{"formula": "α-cristobalite SiO2(101) slab bearing 4.9 single silanols (≡Si-OH) per square nanometer of surface", "case": "band of the bend of OH bonded to Si (mixed with the Si-O stretch of OH bonded to Si; motion of the slab's own bonds; 2 modes per cell) at the reacting site after the step O-MoOCl3* + H → O-MoOCl2* + HCl (earlier: MoOCl4 binds at O-H and loses Cl as HCl), cell area 1.6 nm²", "xc": "r²SCAN+rVV10", "remark": "the product may have lower forms", "contrib. of named motion to band [%]": 42}